## cubic titanium(IV) oxide (Fm-3m)
GFN1-xTB (tight binding) results
energy difference ΔE vs. the rutile-type polymorph: 368.2 meV atom⁻¹

## cotunnite-type magnesium dihydride
LDA results
remark: doubtful: it includes the strain energy of another functional's geometry
energy difference ΔE vs. the rutile-type polymorph: 46.92 meV atom⁻¹